Simulation summary

crystal & space group & case & theory & remark & result \\
\hline
MnSiB & P21/m & - & the RPA on formation and cohesion (on r2SCAN's orbitals) & from α-Mn & energy of formation from the elements within the RPA -0.256 eV atom⁻¹ \\
hcp Ru & P6_3/mmc & - & r2SCAN meta-GGA & - & ΔH_f 0.0 eV atom⁻¹ \\
In2AlN3 & P63mc & no spin & r2SCAN meta-GGA & - & calculated smallest valence-to-conduction band separation at the same k-point 0.83 eV \\
Co4Ga3Sn(01-18) & R-3m & - & r2SCAN meta-GGA & - & vacuum work function 4.6 eV \\
SmNpO4(01-12) & R-3m & - & r2SCAN meta-GGA & 4f levels left out & VBM depth below vacuum 5.0 eV \\
Ti3NbIn2N2 & P3m1 & - & DFT (PBEsol) & - & bulk modulus B_0 155 GPa \\
ZnAl4As4Se & R3m & - & AMSET (on r2SCAN's bands) & - & electron mobility μ_n in the solar cell 239.8 cm²/Vs; hole drift mobility in the PV cell 113.3 cm²/Vs \\
Sc2Co5AlB2 & P4/mbm & - & r2SCAN+DMFT at 600 K with a fixed double counting & - & percentage of magnetic-ion-derived states at the poorer edge of the DMFT gap E_g, reported as 0 if E_g is zero or set by a wide band 0.00 % \\